Calculations on K2CdCl3F (Immm) with r²SCAN+rVV10 yield an energy above the convex hull of 35 meV atom⁻¹, a cohesive energy of 3.29 eV atom⁻¹ and a ρ_calc of 2.95 g/cc.